[r2SCAN ΔSCF on r2SCAN+rVV10 geometries] dried amorphous SiO2, with strained, exposed Si and 1.4 free OH per nm², C atom (bonded to 2 H, C and P) of intact adsorbed BuPO3H2, coverage 0.69 per nm² (remark: not checked against measurements; one small patch, and a learned potential made the glass; the surface is metastable, as it has a lower form; at best metastable, as a reacted form is lower): core-level C 1s binding-energy shift (relative to C bonded to 2 H, C and P in gaseous BuPO3H2) = 1.03 eV, initial-state part of the C 1s shift (relative to C bonded to 2 H, C and P in gaseous BuPO3H2) = 1.61 eV, final-state (screening) part of the C 1s shift (relative to C bonded to 2 H, C and P in gaseous BuPO3H2) = -0.58 eV